Computed values

the gas-phase ligand exchange CuI + SiCl4 → CuCl + SiCl3I; ωB97X-D3(BJ); new Cu–Cl bond length in the first product 2.08 Å; Mayer bond index for the Cu-Cl bond formed in the first product 0.94; q_Cu (Hirshfeld, product 1) 0.42 e; length of the newly formed Si–I bond in the second product 2.39 Å; Mayer bond order (MBO) of the newly formed Si–I bond in the second product 1.24; Si Hirshfeld charge (product 2) 0.29 e